Calculations on MoO (space group P-1, No. 2) with r²SCAN yield a formation energy of -1.5 eV/atom.
Calculations on MoS$_2$ (space group P-6m2, No. 187) with r2SCAN+D4 yield a computed VBM–CBM gap of 1.3 eV.
Calculations on CuAl2SiTe6 (space group C2) with r2SCAN+rVV10 yield a mass per unit volume of 4.97 g/cm³, an energy relative to competing phases of 20 meV/atom and an energy of cohesion of 3.45 eV/atom.
With r²SCAN, we obtain for NbGe3 (space group I4/mmm) a formation energy of 0.0 eV/atom.
Calculations on antiperovskite Rb$_3$AuO (space group Pm-3m, No. 221) with r²SCAN yield a computed hydrostatic band-gap deformation potential (∂E$_g$/∂ ln V) of 1.46 eV, a dE_g/dP of -79.2 meV per GPa and a computed change in the minimum direct gap per unit volumetric strain of 1.29 eV.
Calculations on YRhWO$_6$ (space group P2$_1$, No. 4) with r²SCAN yield a mass per unit volume of 7.09 g/cm³, an energy relative to competing phases of 44 meV/atom and an energy of cohesion of 6.23 eV/atom.
With r²SCAN, we obtain for Ta5N3 (space group P321) a total magnetic moment per atom of 0.0 Bohr magnetons per atom.
Calculations on Cr$_3$O$_5$ (space group C2/c, No. 15) with HSE06 yield a largest atom-resolved magnetic moment of 2.33 μB, a J$_s$ of 0.00 T and an energetic preference for ferromagnetism over the lowest-lying alternative ordering of -9 meV per magnetic atom.
With r2SCAN+rVV10, we obtain for B$_2$PS (space group P-3m1, No. 164) a formation energy of -0.4 eV/atom.
With HSE06, we obtain for SrMnO$_2$ (space group Pna2$_1$, No. 33) a computed VBM–CBM gap of 2.4 eV.
With r2SCAN+U, we obtain for FrFe$_2$Cl$_7$ (space group Pnma, No. 62) a largest atom-resolved magnetic moment of 3.97 μB, a J$_s$ of 0.00 T and an energetic preference for ferromagnetism over the lowest-lying alternative ordering of -20 meV per magnetic atom.
Calculations on Cr6Se2S7 (space group Cc) with r2SCAN+rVV10 yield a total magnetic moment per atom of 1.2 Bohr magnetons per atom.
Calculations on BaSbAs2 (space group C2/m) with r2SCAN+rVV10 yield an energy relative to competing phases of -15 meV/atom and a Fermi-level density of states of 0.05 per eV per atom.
Calculations on GeRuO$_4$ (space group Cmmm, No. 65) with r²SCAN yield a mass per unit volume of 6.57 g/cm³, an energy relative to competing phases of 61 meV/atom and an energy of cohesion of 5.03 eV/atom.
With r2SCAN+rVV10, we obtain for RuNF$_2$ (space group Cc, No. 9) a mass per unit volume of 5.32 g/cm³, an energy relative to competing phases of 105 meV/atom, an energy of cohesion of 4.47 eV/atom and a Fermi-level density of states of 0.22 per eV per atom.
With r²SCAN, we obtain for MgAlGeN3 (space group Pna21) a mass per unit volume of 4.08 g/cm³, an energy relative to competing phases of 13 meV/atom and an energy of cohesion of 4.95 eV/atom.